First-principles data

Within r2SCAN, As on O's site in bixbyite In2O3 [Ia-3] (net spin 0 μB at charge +5 and 1 μB at charge +4, in a metastable form at charge +5) (remark: it has rearranged away from the named sites; one charge is never the lowest (negative U); an unsure charge correction; from an extrapolated curve; such values missed their lab check) is found to have an E_rel (q = +4, from the q = +5 geometry) of 1.73 eV.
2H-MoTe2 (space group P63/mmc) doped with 1.6×10²¹ cm⁻³ bromine occupying 6.25% of the tellurium sites (bulk, supercell with neutral dopants, fixed undoped r2SCAN+rVV10 lattice, Wyckoff site symmetry m, spin-orbit coupling omitted) was studied in HSE06 on r2SCAN+rVV10 geometries (remark: not checked against measurements; another form is close in energy, and other methods may prefer it; the conduction band edge is ill-defined), where its shift upon doping of the lowest component of the split minority-spin CBM equals -0.009 eV, its spectral weight, lowest split CBM level (minority spin) equals 34 %, its dopant-induced shift ΔE of the second-lowest sublevel of the minority-spin conduction-band edge equals 0.131 eV and its spectral weight of the second-lowest CBM-derived level (minority spin) equals 47 %.